DFT results

At the AM05 level, C substituting for N (4-fold site) in Li4Ca3Si2N6 (C2/m) (1 in 12) shows a total magnetic moment per cell of 0.999 μ_B and a maximum spin magnetic moment on a single atom of 0.245 μ_B.

At the SCAN level, carbon-site silicon (Si_C) (next to 3 Ta and 3 Zr) in TaZr2C2N (P3m1) (on 1 of 8 sublattice sites) (remark: doubtful: it includes the strain energy of another functional's geometry) shows an energy of substitution of 3.26 eV.